Calculated properties

With r²SCAN+rVV10, we obtain for a Cl atom (bonded to 3 Ag of the surface) of the adsorbed product of the step MoCl5 → MoCl4* + Cl* on clean Ag(111) surface (0.87 nm⁻² coverage) (remark: may be in another magnetic state; the product may have lower forms) a min. Cl-Ag bond length (to surface) of 2.60 angstrom, a max. Cl-Ag bond length (adsorbate-substrate) of 2.62 angstrom and a Δz above the uppermost heavy atom of the adsorbate-free surface of 2.0 angstrom.